DFT results

According to BLYP, ThSi2-type YSi2 (I41/amd) has a density of states within about 0.4 eV of the Fermi energy of 0.437 states/eV per atom.

At the r2SCAN-L level, monoclinic TiBi₄ (C2/c, No. 15) shows a density of states within about 0.4 eV of the Fermi energy of 0.666 states/eV per atom.

According to HSE06 hybrid DFT, the S_{N} defect in orthorhombic Al₄NPAs₂ (Pmm2, No. 25) (substituted fraction x = 1/4) has a density of states within about 0.4 eV of the Fermi energy of 0.081 states/eV per atom.

Experimentally, MnAl (τ, P4/mmm) has an ordered moment of 1.94 μB (for Mn). At the r2SCAN meta-GGA level, cubic MnAl (Pm3̄m, No. 221) shows a density of states within about 0.4 eV of the Fermi energy of 0.508 states/eV per atom, a spin polarization around the Fermi energy of -39.37 % and a maximum atom-resolved spin moment of 3.377 μ_B.

At the DFT (PBEsol) level, triclinic Ni₃B (P1, No. 1) shows a density of states within about 0.4 eV of the Fermi energy of 0.863 states/eV per atom.

According to HSE06 hybrid DFT, the Bi_{Sc} defect in tetragonal ScCoBN (P4/nmm, No. 129) (substituted fraction x = 1/8) has a density of states within about 0.4 eV of the Fermi energy of 0.124 states/eV per atom.

At the rVV10 level, the neutral Ti_{Pt} defect in trigonal TiPtS₄ (P3̄m1, No. 164) (36-atom host supercell) shows a density of states within about 0.4 eV of the Fermi energy of 0.267 states/eV per atom.

According to EV93, rhombohedral Pt₃Au (R3̄m, No. 166) has a density of states within about 0.4 eV of the Fermi energy of 1.165 states/eV per atom.

According to DFT-LDA, hexagonal ZnPbTi₄N₂ (P6̄m2, No. 187) has a density of states within about 0.4 eV of the Fermi energy of 0.596 states/eV per atom.

According to HSE06 hybrid DFT, the neutral V_{W} defect (site 1 of 2) in monoclinic Zr₃W₃N₄ (C2, No. 5) (30-atom host supercell) has a density of states within about 0.4 eV of the Fermi energy of 0.267 states/eV per atom.

At the r2SCAN meta-GGA level, orthorhombic SrPd₂As₂P₂ (Immm, No. 71) shows a density of states within about 0.4 eV of the Fermi energy of 0.256 states/eV per atom, a Hill shear modulus of 24.67 GPa, a Young's modulus E in the Hill approximation of 67.57 GPa, a Poisson's ratio from the Hill-averaged bulk and shear moduli of 0.370, a longitudinal acoustic velocity (polycrystalline average) of 4.568 km/s and a shear sound speed (polycrystalline) of 2.077 km/s.

According to r2SCAN+SOC, the neutral V_{Al} defect in tetragonal ScAlGe (P4/nmm, No. 129) (24-atom host supercell) has a density of states within about 0.4 eV of the Fermi energy of 0.487 states/eV per atom.